First-principles data

Q: What does r2SCAN+rVV10 give for an O atom (in C12H9Co2O6; bonded to C, and to Si of the surface; O-C 1.32 Å, O-surface Si 1.69 Å; one of 2 alike) of reacted dicobalt hexacarbonyl tert-butylacetylene (split into C12H9Co2O6 (on N and Si) and H (on N)) on bare β-Si3N4(0001) (coverage 0.67 per nm²) (remark: the surface is metastable, as it has a lower form; other products may be lower)?
A: The vertical distance above the highest heavy atom of the adsorbate-free surface is 0.9 angstrom.

Task: estimate the r2SCAN+rVV10 result for an O atom (in H2HfO2; bonded to H and Hf; one of 2 alike) of the adsorbed product of the step O-H* + O-Hf(OH)3* → (O)2Hf(OH)2* + H2O (earlier: HfCl4 binds at O-H and loses Cl as HCl, then H2O replaces the grafted group's Cl with OH, releasing HCl (three times)) on hydroxyl-covered (0001) face of alpha-Al2O3 bearing 15.3 bridged OH groups per square nanometre (θ = 0.73 nm⁻²) (remark: the product may have lower forms).
Answer: vertical distance above the highest heavy atom of the adsorbate-free surface 2.5 angstrom

Q: What does r2SCAN+rVV10 give for an N atom (bonded to 2 C and Hf; N-C 1.44 to 1.46 Å, N-Hf 2.04 Å) of intact adsorbed Hf(NMe2)4 on hydroxylated monoclinic HfO2(-111), with 2.3 terminal OH, 2.3 bridging OH and 2.3 H2O per nm² (coverage 0.76 per nm²) (remark: at best metastable, as a reacted form is lower; a bond of the surface opens)?
A: The vertical distance above the highest heavy atom of the adsorbate-free surface is 1.2 angstrom.

Q: What does r2SCAN+rVV10 give for an F atom (in F4S; bonded to S; F-S 1.63 Å) of reacted SF6 (split into F4S (on La) and 2 × F (on La)) on bare (0001)-oriented slab of hexagonal La2O3 (θ = 0.83 nm⁻²) (remark: other products may be lower)?
A: The vertical distance above the highest heavy atom of the adsorbate-free surface is 3.7 angstrom.